Simulation summary

| Formula | Space group | Method | Magnetization M [μB/atom] |
|---|---|---|---|
| tetragonal LiAu (lithium auride) | #141 | r²SCAN | 0.0 |
| orthorhombic Cs1 H2 P1 | #38 | r²SCAN+rVV10 | 0.0 |
| tetragonal barium aluminum germanide (BaAl<sub>6</sub>Ge<sub>2</sub>) | #123 | GGA-PBEsol | 0.0 |
| ThOTe | P4/nmm | r²SCAN+rVV10 | 0.0 |
| LaRu3B2 | P6/mmm | r²SCAN | 0.0 |
| monoclinic copper magnesium thorium selenide (Cu<sub>2</sub>MgThSe<sub>4</sub>) | #6 | r²SCAN | 0.0 |
| Na3HO | R3c | rev-vdW-DF2 | 0.0 |
| Y3GaBr3 | Pm-3m | r²SCAN+rVV10 | 0.0 |
| monoclinic mercury zinc fluoride (HgZnF<sub>4</sub>) | #13 | r²SCAN | 0.0 |
| tetragonal Al1 F4 O2 Re1 | #123 | r²SCAN+rVV10 | 0.0 |
| rhombohedral sodium actinium sulfide (NaAcS<sub>2</sub>) | #166 | r²SCAN+rVV10 | 0.0 |
| CaHgC4 | P6/mmm | r²SCAN | 0.0 |